DFT results

Q: What does HISS give for the Sn_Ga substitutional defect near the amorphous SiO2–amorphous InGaZnO4 interface, model 2 (depth in a-InGaZnO4 = 2.5 Å, relative to interface 1) (remark: one site in one model; shallow levels aren't counted; includes a wider rearrangement of the stack)?
A: The equilibrium charge state over the entire bandgap of amorphous InGaZnO4 is 1 e.